wolfram (W) in Im3̄m, ordered substitutional alloy with Ta occupying 1/16 of the W sites, neutral W15Ta cell of symmetry Pm-3m, in tension along [100], other stresses relaxed / r2SCAN / transverse strain along [010] at 15% tensile strain -4.3 % / transverse strain along [010] at 17.5% tensile strain -5.2 % / transverse strain along [010] at 18.8% tensile strain -5.6 % / transverse strain along [010] at 20% tensile strain -6.1 %
Ni-Sn compound Ni₃Sn₄ in C2/m, Ni3Sn4-type structure, axes b < c < a, β = 105°, in tension along [001], other stresses relaxed / r2SCAN / transverse strain along [010] at 11.2% tensile strain -4.9 % / transverse strain along [010] at 12.5% tensile strain -3.8 %
ZnS in F-43m, in tension along [111], other stresses relaxed / r2SCAN / ε_trans (⊥ load, ⊥ [11̄0]) at ε_axial = +13.8% -2.0 % / ε_trans (⊥ load, ⊥ [11̄0]) at ε_axial = +15% -1.9 % / ε_trans (⊥ load, ⊥ [11̄0]) at ε_axial = +17.5% -1.5 %
dipalladium silicide (Pd₂Si) in P6̄2m, Fe2P-type structure, in tension along [10-10], other stresses relaxed / r2SCAN (remark: past the first instability in r2SCAN) / ε_trans (⊥ load, ⊥ [1̄21̄0]) at ε_axial = +35% -18.0 % / ε_trans (⊥ load, ⊥ [1̄21̄0]) at ε_axial = +37.5% -18.3 % / ε_trans (⊥ load, ⊥ [1̄21̄0]) at ε_axial = +40% -18.6 % / ε_trans (⊥ load, ⊥ [1̄21̄0]) at ε_axial = +42.5% -18.9 % / ε_trans (⊥ load, ⊥ [1̄21̄0]) at ε_axial = +45% -19.2 % / ε_trans (⊥ load, ⊥ [1̄21̄0]) at ε_axial = +47.5% -19.5 %
Si in Fd-3m, ordered alloy with Te on 1 of 16 Si sites, neutral Si15Te cell of symmetry R3m, in tension along [111], other stresses relaxed / r2SCAN (remark: the cell distorts with no load, and only one orientation of that was followed; a metastable form, as the cell has a lower one with no load) / transverse strain along [11̄0] at 1% tensile strain -0.2 % / transverse strain along [11̄0] at 2.5% tensile strain -0.5 % / transverse strain along [11̄0] at 5% tensile strain -1.0 % / transverse strain along [11̄0] at 7.5% tensile strain -1.4 % / transverse strain along [11̄0] at 10% tensile strain -1.6 % / transverse strain along [11̄0] at 12.5% tensile strain -1.8 %
indium(III) phosphide (InP) in F4̄3m, ordered substitutional alloy with Mg occupying 1/8 of the In sites, neutral In7MgP8 cell of symmetry F-43m, in tension along [111], other stresses relaxed / r2SCAN / transverse strain along [11̄0] at 15% tensile strain -2.8 % / transverse strain along [11̄0] at 16.6% tensile strain -2.8 % / transverse strain along [11̄0] at 17.5% tensile strain -2.8 % / transverse strain along [11̄0] at 18.1% tensile strain -2.8 % / transverse strain along [11̄0] at 18.8% tensile strain -2.7 % / transverse strain along [11̄0] at 20% tensile strain -2.3 %
Ni3Si in Pm-3m, L12 structure, in tension along [110], other stresses relaxed / r2SCAN (remark: past the first instability in r2SCAN) / transverse strain along [001] at 12.5% tensile strain -7.4 %
AlAs in F-43m, in compression along [110], other stresses relaxed / r2SCAN (remark: past the first instability in r2SCAN) / lateral strain normal to both the load axis and [001] at 14% axial compression 0.4 % / lateral strain normal to both the load axis and [001] at 16% axial compression 0.9 % / lateral strain normal to both the load axis and [001] at 18% axial compression 2.1 % / lateral strain normal to both the load axis and [001] at 19% axial compression 3.3 % / lateral strain normal to both the load axis and [001] at 20% axial compression 4.5 %
zinc telluride (ZnTe) in F4̄3m, in tension along [110], other stresses relaxed / r2SCAN / ε_trans (⊥ load, ⊥ [001]) at ε_axial = +30% 1.0 % / ε_trans (⊥ load, ⊥ [001]) at ε_axial = +32.5% 1.0 %
CoSi in P213, B20 structure, in tension along [111], other stresses relaxed / r2SCAN / ε_trans (⊥ load, ⊥ [21̄1̄]) at ε_axial = +30% -6.6 %
platinum (Pt) in Fm3̄m, in tension along [100], other stresses relaxed / r2SCAN (remark: a lower, probably false magnetic state was set aside; past the first instability in r2SCAN) / transverse strain along [010] at 7.5% tensile strain -2.7 % / transverse strain along [010] at 10% tensile strain -3.3 % / transverse strain along [010] at 12.5% tensile strain -3.9 % / transverse strain along [010] at 15% tensile strain -4.4 % / transverse strain along [010] at 17.5% tensile strain -4.8 % / transverse strain along [010] at 20% tensile strain -5.2 %
TaAl3 in I4/mmm, D022 structure, under a constant hydrostatic pressure of 8 GPa, in tension along [100], other stresses relaxed, stress and strain counted from the hydrostatic state / r2SCAN / transverse strain along [010] at 1% tensile strain -0.4 % / transverse strain along [010] at 2.5% tensile strain -0.9 % / transverse strain along [010] at 5% tensile strain -1.7 % / transverse strain along [010] at 7.5% tensile strain -2.6 % / transverse strain along [010] at 10% tensile strain -3.6 % / transverse strain along [010] at 12.5% tensile strain -4.8 %
platinum cobaltate (PtCoO₂) in R3̄m, delafossite structure, in tension along [10-10], other stresses relaxed / r2SCAN / transverse strain along [1̄21̄0] at 1% tensile strain -0.4 % / transverse strain along [1̄21̄0] at 2.5% tensile strain -0.9 % / transverse strain along [1̄21̄0] at 5% tensile strain -1.6 % / transverse strain along [1̄21̄0] at 7.5% tensile strain -2.1 % / transverse strain along [1̄21̄0] at 10% tensile strain -2.4 % / transverse strain along [1̄21̄0] at 12.5% tensile strain -2.8 %
barium tin oxide (BaSnO₃) in Pm3̄m, cubic perovskite structure, in tension along [100], other stresses relaxed / r2SCAN (remark: past the first instability in r2SCAN) / ε_trans (⊥ load, ⊥ [010]) at ε_axial = +22.5% -3.6 % / ε_trans (⊥ load, ⊥ [010]) at ε_axial = +25% -3.8 % / ε_trans (⊥ load, ⊥ [010]) at ε_axial = +27.5% -4.0 % / ε_trans (⊥ load, ⊥ [010]) at ε_axial = +30% -4.2 %
SnS2 in P-3m1, 1T polytype, in tension along [0001], other stresses relaxed / r2SCAN+rVV10 / transverse strain along [21̄1̄0] at 1% tensile strain -0.1 % / transverse strain along [21̄1̄0] at 2.5% tensile strain -0.1 % / transverse strain along [21̄1̄0] at 5% tensile strain -0.2 % / transverse strain along [21̄1̄0] at 7.5% tensile strain -0.3 % / transverse strain along [21̄1̄0] at 8.8% tensile strain -0.3 % / transverse strain along [21̄1̄0] at 9.4% tensile strain -0.3 %
tungsten disulphide (WS₂) in P6₃/mmc, 2H polytype, in tension along [2-1-10], other stresses relaxed / r2SCAN+rVV10 / transverse strain along [0001] at 15% tensile strain -2.6 %
ruthenium metal (Ru) in P6₃/mmc, ordered substitutional alloy with Li occupying 1/16 of the Ru sites, neutral Ru15Li cell of symmetry P-6m2, in tension along [0001], other stresses relaxed / r2SCAN (remark: run without spin, though a magnetic state lies lower at the highest stress) / transverse strain along [21̄1̄0] at 15% tensile strain -2.8 % / transverse strain along [21̄1̄0] at 17.5% tensile strain -3.1 % / transverse strain along [21̄1̄0] at 20% tensile strain -3.6 %
cobalt monoaluminide (CoAl) in Pm3̄m, under a constant hydrostatic pressure of 4 GPa, in tension along [100], other stresses relaxed, stress and strain counted from the hydrostatic state / r2SCAN (remark: run without spin, though a magnetic state lies lower at the highest stress; past the first instability in r2SCAN) / transverse strain along [010] at 42.5% tensile strain -10.0 % / transverse strain along [010] at 45% tensile strain -10.3 % / transverse strain along [010] at 47.5% tensile strain -10.5 % / transverse strain along [010] at 50% tensile strain -10.8 % / transverse strain along [010] at 52.5% tensile strain -11.0 % / transverse strain along [010] at 55% tensile strain -11.2 %